Crystal; Space group; Case; Method; Density of states within about 0.4 eV of the Fermi level [states/eV per atom]; Spin polarisation near the Fermi level [%]; Net spin moment of the cell [μB]; Largest spin moment on one atom [μB]
D019 Fe₃Ge; P6₃/mmc; manganese on the iron site (Mn_Fe), sublattice concentration 1/18; r2SCAN meta-GGA; 0.544; -19.70; 42.71; 2.773